Calculations on the Mo–(CH3)3CN bond scission step Mo((CH3)3CN)2(N(CH3)2)2* → Mo((CH3)3CN)(N(CH3)2)2* + (CH3)3CN* on an Mo(321) surface carrying 5.4 Si atoms nm⁻² (slab area 1.67 × 10⁻¹⁴ cm² per cell) with rev-vdW-DF2 yield a dTS(Mo-N), breaking bond of 3.69 Å, a ν_imag of the transition state (magnitude, slab frozen) of 27 cm-1, a net Bader charge of the adsorbate at the transition state of -2.02 e and a ΔZPE‡ (forward) of -0.05 eV.
Calculations on the reaction Mo(NH3)(PF3)3* → Mo(PF3)3* + NH3* on Mo/N-terminated β-Mo2N(001) with rev-vdW-DF2 yield a dTS(Mo-N), breaking bond of 2.44 Å, a ν_imag of the transition state (magnitude, slab frozen) of 139 cm-1, a net Bader charge of the adsorbate at the transition state of -0.83 e and a ΔZPE‡ (forward) of -0.03 eV.